* amorphous Ga-Zn-O with Ga:Zn = 1:2, O atom (neighbours Ga at 1.81 Å (which has 3 O), Ga at 1.85 Å (4 O), Zn at 1.92 Å (3 O); 2.54 Å from the defect) at an O vacancy (charge 0; the missing O was bonded to 3 Ga and 1 Zn; nearest metals Ga at 1.6 Å, Ga at 1.7 Å, Ga at 2.1 Å, Zn at 2.4 Å and Ga at 3.1 Å): LAK with a full core hole on r²SCAN geometries (remark: such values missed their lab check; a learned potential made the glass) shift of the onset of the O K-edge absorption (relative to the same atom without the defect) -0.57 eV, shift of the centroid of the O K-edge absorption (relative to the same atom without the defect) -0.03 eV